- MoPAs in #36: HSE06 (remark: without LO-TO splitting) highest optical phonon frequency at Γ 469 1/cm